{"compound": "gaseous SiCl(OEt)", "system": "name: chloro(ethoxo)silicon", "method": "CCSD(T)//ωB97X-D3(BJ)", "remark": "not checked against measurements", "VIE [eV]": 9.70, "ionization energy (adiabatic) [eV]": 9.03, "EA_ad [eV]": 0.41, "anion VDE [eV]": 0.88}
{"compound": "hydrogen-terminated silicon (100)-(2×1) with one hydrogen atom at each end of every dimer", "system": "band of the Si-H stretch of SiH bonded to three Si (2 modes per cell) at the reacting site before the step Si-H* + HfCp(NMe2)3 → Si-Hf(C5H5)(NMe2)2* + HNMe2, supercell cross-section 1.2 nm²", "method": "PBEsol", "remark": "not checked against measurements", "infrared intensity per cell for polarization perpendicular to the surface [km/mol]": 27}
{"compound": "isolated neutral Nb–Xe diatomic system", "system": "niobium projectile, xenon target at rest, energies in the laboratory system, classical scattering by the repulsive branch of the lowest state identified", "method": "scalar-relativistic r²SCAN", "remark": "not checked against measurements", "nuclear stopping power per unit atomic number density at 171 eV [eV Å²]": 488, "nuclear stopping power per unit atomic number density at 512 eV [eV Å²]": 901, "nuclear stopping power per unit atomic number density at 1708 eV [eV Å²]": 1610, "nuclear stopping power per unit atomic number density at 5123 eV [eV Å²]": 2590}
{"compound": "Sb adatom on freestanding N-doped divacancy graphene with 4 N atoms substituted at the vacancy edge", "system": "adsorbed state, 70-atom supercell of the sheet", "method": "r²SCAN+rVV10", "adatom-side work function [eV]": 3.60}
{"compound": "elementary step *Al(acac)Cl → *AlCl + *acac over Al/Ni-terminated NiAl(110)", "system": "acac: acetylacetonate", "method": "harmonic transition-state theory on RPBE//rev-vdW-DF2", "log10(k_1/s⁻¹), forward step, T = 200 °C": -6.0, "log10(k_1/s⁻¹), forward step, T = 300 °C": -2.7, "log10(k_1/s⁻¹), forward step, T = 400 °C": -0.3, "log10 of the reverse rate constant in s⁻¹ at 300 °C, per site at unit coverages": 5.2}
{"compound": "bare Ru(0001)", "system": "RuO4 adsorbed on a full inhibitor layer of ethanethiol (bound by EtSH → C2H5S* + ½ H2; 6.3 per nm²), less one molecule per cell,, 1.57 nm² cell", "method": "transition-state theory on r²SCAN+rVV10", "remark": "not checked against measurements; the inhibitors move aside, over an unknown barrier; with estimated vibrations", "molecular desorption activation energy from the local Arrhenius slope at 250 °C [eV]": 3.30, "log₁₀ of the Arrhenius prefactor for desorption of the intact molecule, in s⁻¹, at 250 °C": 17.7, "lg(k_des/s⁻¹), molecular desorption, T = 150 °C": -21.6, "lg(k_des/s⁻¹), molecular desorption, T = 250 °C": -14.1, "lg(k_des/s⁻¹), molecular desorption, T = 350 °C": -9.0}
{"compound": "Al–Me-amd bond scission in Al(Me-amd)(CH₃)* to Al(CH₃)* + Me-amd* on the Al/Co-terminated CoAl(110) slab", "system": "Me-amd: N,N'-dimethylacetamidinate", "method": "RPBE//rev-vdW-DF2", "remark": "this method puts whole depositions too far uphill", "reaction energy relative to isolated adsorbed species, without coadsorbate interactions [eV]": -0.23}
{"compound": "gas-phase proton-transfer reaction SiH(CH₃)₃ + N₂H₄ → SiH(CH₃)₂(NHNH₂) + CH₄", "method": "transition-state theory with Eckart tunneling on PW6B95-D3(BJ)//ωB97X-D3(BJ)", "remark": "the same calculation in ωB97M-V missed its lab check on rates", "log10(k_∞/cm³ molecule⁻¹ s⁻¹) at 100 °C": -40.9, "log10(k_∞/cm³ molecule⁻¹ s⁻¹) at 200 °C": -35.2, "log10(k_∞/cm³ molecule⁻¹ s⁻¹) at 300 °C": -31.5, "log10(k_∞/cm³ molecule⁻¹ s⁻¹) at 400 °C": -28.8}